Simulation summary

We ran DFT-PBEsol on the band of the bend of CH bonded to two C and Ir (the 6th highest in wavenumber of 8 such; one mode per cell) at the reacting site after the step O-H* + Ir(EtCp)(cod) → O-Ir(cod)* + EtCpH (cod = 1,5-cyclooctadiene) on α-cristobalite SiO2(101) with 4.9 single silanols per nm² (1.6 nm² cell) (remark: not checked against measurements; another conformer than in r2SCAN+rVV10; the product may have lower forms) and found that its infrared intensity (per cell, field normal to the surface) is 13 km/mol.